Computed values

At the B2GP-PLYP-D3(BJ)//ωB97X-D3(BJ) level, gas-phase negative ion formation via e⁻ + PF₂Cl → PFCl⁻ + F (remark: not checked against measurements) shows a thermochemical threshold Eth(0 K) of 4.10 eV.
At the ωB97M-V//ωB97X-D3(BJ) level, gas-phase negative ion formation via e⁻ + SiHBr₃ → SiHBr₂⁻ + Br (remark: not checked against measurements) shows a thermochemical threshold Eth(0 K) of 1.22 eV.
According to CCSD(T)//ωB97X-D3(BJ), H⁻ formation from gaseous CF₃CH₂ by electron-induced ion-pair dissociation, leaving a rearranged CF₃CH⁺ fragment (parent molecule: 2,2,2-trifluoroethyl radical) (remark: not checked against measurements) has a thermochemical threshold Eth(0 K) of 11.86 eV.
According to r²SCAN-D4//ωB97X-D3(BJ), gas-phase negative ion formation via e⁻ + GaF₂Br → GaF₂ + Br⁻ (remark: not checked against measurements) has a thermochemical threshold Eth(0 K) of 0.22 eV.
At the B2GP-PLYP-D3(BJ)//ωB97X-D3(BJ) level, electron attachment to an isolated TeBr(NH₂) molecule with dissociation into neutral TeBr and the NH₂⁻ anion (remark: not checked against measurements) shows a thermochemical threshold Eth(0 K) of 1.61 eV.
According to B2GP-PLYP-D3(BJ)//ωB97X-D3(BJ), the gas-phase ion-pair formation e⁻ + InMe2 → InMe⁺ + CH3⁻ + e⁻ (remark: not checked against measurements) has a thermochemical threshold Eth(0 K) of 8.37 eV.
At the ωB97M-V//ωB97X-D3(BJ) level, the gas-phase dissociative electron attachment e⁻ + Ni(MeCp) → Ni⁻ + MeCp (remark: not checked against measurements) shows a thermochemical threshold Eth(0 K) of 1.73 eV.
According to r²SCAN-D4//ωB97X-D3(BJ), the gas-phase dissociative ionization e⁻ + InMe2(NHMe) → InMe(NHMe)⁺ + CH3 + 2 e⁻ (remark: not checked against measurements) has a thermochemical threshold Eth(0 K) of 8.66 eV.
According to ωB97M-V//ωB97X-D3(BJ), gas-phase negative ion formation via e⁻ + SnFCl₃ → SnFCl₂⁻ + Cl (remark: not checked against measurements) has a thermochemical threshold Eth(0 K) of -0.54 eV.
According to B2GP-PLYP-D3(BJ)//ωB97X-D3(BJ), the gas-phase dissociative electron attachment e⁻ + IrCp(SMe2) → Ir(SMe2) + Cp⁻ (remark: not checked against measurements; a ground state's spin is unsure) has a thermochemical threshold Eth(0 K) of 1.91 eV.
According to ωB97M-V//ωB97X-D3(BJ), the gas-phase EI fragmentation pathway ReF₆ + e⁻ → ReF₅ + F⁺ + 2e⁻ (remark: not checked against measurements) has a thermochemical threshold Eth(0 K) of 21.26 eV.
At the B2GP-PLYP-D3(BJ)//ωB97X-D3(BJ) level, gas-phase negative ion formation via e⁻ + YBr₃ → YBr₂⁻ + Br (remark: not checked against measurements) shows a thermochemical threshold Eth(0 K) of 2.98 eV.
At the ωB97M-V//ωB97X-D3(BJ) level, the gas-phase dissociative electron attachment e⁻ + BH2(NHMe) → BH(NHMe)⁻ + H (remark: not checked against measurements) shows a thermochemical threshold Eth(0 K) of 4.57 eV.
According to r²SCAN-D4//ωB97X-D3(BJ), gas-phase dissociative attachment (e + CH₂(SiCl₃)₂ → SiCl₃ + SiCl₃CH₂⁻) (parent molecule: bis(trichlorosilyl)methane) (remark: not checked against measurements) has a thermochemical threshold Eth(0 K) of 1.59 eV.
According to PBE0-D3(BJ)//ωB97X-D3(BJ), the gas-phase dissociative electron attachment e⁻ + TaCl5(NCMe) → TaCl4(NCMe) + Cl⁻ (NCMe: acetonitrile) (remark: not checked against measurements) has a thermochemical threshold Eth(0 K) of 0.05 eV.
According to r²SCAN-D4//ωB97X-D3(BJ), gas-phase negative ion formation via e⁻ + VOF₂ → VOF + F⁻ (remark: not checked against measurements) has a thermochemical threshold Eth(0 K) of 2.76 eV.
At the B2GP-PLYP-D3(BJ)//ωB97X-D3(BJ) level, the gas-phase dissociative ionization e⁻ + SnMeI3 → SnMeI2⁺ + I + 2 e⁻ (remark: not checked against measurements) shows a thermochemical threshold Eth(0 K) of 9.79 eV.
According to ωB97M-V//ωB97X-D3(BJ), the gas-phase dissociative electron attachment e⁻ + Hf(NMe2)(OH) → Hf(OH) + NMe2⁻ (remark: not checked against measurements) has a thermochemical threshold Eth(0 K) of 3.38 eV.
According to CCSD(T)//ωB97X-D3(BJ), gas-phase negative ion formation via e⁻ + SiHI → SiI⁻ + H (remark: not checked against measurements) has a thermochemical threshold Eth(0 K) of 1.52 eV.
According to CCSD(T)//ωB97X-D3(BJ), the gas-phase dissociative ionization e⁻ + HfCpMe → HfMe + Cp⁺ + 2 e⁻ (remark: not checked against measurements) has a thermochemical threshold Eth(0 K) of 12.74 eV.
At the B2GP-PLYP-D3(BJ)//ωB97X-D3(BJ) level, gas-phase negative ion formation via e⁻ + MoCl₃I → MoCl₃ + I⁻ (remark: not checked against measurements) shows a thermochemical threshold Eth(0 K) of -0.55 eV.
According to CCSD(T)//ωB97X-D3(BJ), electron-impact ion-pair formation from gas-phase SnH(SiH₃) yielding SnH⁺ and SiH₃⁻ (remark: not checked against measurements) has a thermochemical threshold Eth(0 K) of 8.08 eV.
According to ωB97M-V//ωB97X-D3(BJ), gas-phase negative ion formation via e⁻ + AlF(OH)₂ → Al(OH)₂⁻ + F (remark: not checked against measurements) has a thermochemical threshold Eth(0 K) of 5.28 eV.
According to B2GP-PLYP-D3(BJ)//ωB97X-D3(BJ), the gas-phase dissociative electron attachment e⁻ + As(OMe)2 → As(OMe) + OCH3⁻ (remark: not checked against measurements) has a thermochemical threshold Eth(0 K) of 1.54 eV.
At the B2GP-PLYP-D3(BJ)//ωB97X-D3(BJ) level, the gas-phase dissociative electron attachment e⁻ + WClBr4 → WBr4 + Cl⁻ (remark: not checked against measurements) shows a thermochemical threshold Eth(0 K) of -0.69 eV.
At the PBE0-D3(BJ)//ωB97X-D3(BJ) level, the gas-phase dissociative electron attachment e⁻ + AlH2(OiPr) → AlH(OiPr) + H⁻ (remark: not checked against measurements) shows a thermochemical threshold Eth(0 K) of 2.79 eV.
At the ωB97M-V//ωB97X-D3(BJ) level, the gas-phase ion-pair formation e⁻ + BMe2(NEtMe) → BMe2⁻ + NEtMe⁺ (rearranged) + e⁻ (remark: not checked against measurements) shows a thermochemical threshold Eth(0 K) of 10.43 eV.
According to ωB97M-V//ωB97X-D3(BJ), the gas-phase dissociative electron attachment e⁻ + CH3Br → CH3⁻ + Br (remark: not checked against measurements) has a thermochemical threshold Eth(0 K) of 2.85 eV.
At the B2GP-PLYP-D3(BJ)//ωB97X-D3(BJ) level, the gas-phase dissociative electron attachment e⁻ + MgCl(OEt) → MgCl + OEt⁻ (remark: not checked against measurements) shows a thermochemical threshold Eth(0 K) of 2.42 eV.
At the ωB97M-V//ωB97X-D3(BJ) level, the gas-phase dissociative electron attachment e⁻ + InCl2(SMe) → InCl2 + SMe⁻ (remark: not checked against measurements) shows a thermochemical threshold Eth(0 K) of 1.00 eV.
At the B2GP-PLYP-D3(BJ)//ωB97X-D3(BJ) level, the gas-phase EI fragmentation pathway SiCl₂(PH₃) + e⁻ → SiCl(PH₃) + Cl⁺ + 2e⁻ (remark: not checked against measurements) shows a thermochemical threshold Eth(0 K) of 16.99 eV.
According to r²SCAN-D4//ωB97X-D3(BJ), gas-phase dissociative attachment (e + IrCl(OH) → OH + IrCl⁻) (remark: not checked against measurements; a ground state's spin is unsure) has a thermochemical threshold Eth(0 K) of 2.04 eV.